First-principles data

DFT-LDA predicts that AlBN2 in No. 187 has a computed band gap of 2.16 eV. rev-vdW-DF2 predicts that Pb2ZrTiO6 (PZT 50/50) in No. 99 has a computed band gap of 2.53 eV. WC gives SrPbTi2O6 in No. 25 a computed band gap of 2.08 eV. In experiments on Pb0.5Sr0.5TiO3 (alloy), the optical gap is 3.55 eV (film). GGA-PBEsol predicts that RuOS in No. 31 (ε_biax = +1.6% in the (001) plane) has a computed band gap of 1.30 eV.